- hexagonal GaPtLi [P6₃/mmc]: LDA DOS within ~0.2 eV of E_F 0.314 states/eV per atom